First-principles data

## RbOsCl2F6 in Pmmn
r2SCAN+rVV10 results
mean Os spin magnetic moment including the spin polarization it induces: 3 μ_B